Neutral In on the Al site (site 1 of 3) in Al₃InP₂Sb₂ (space group P1) (pure-element reservoirs, 32-atom supercell) was studied in MACE-MPA-0 (machine-learned potential), where its formation enthalpy equals 0.55 eV.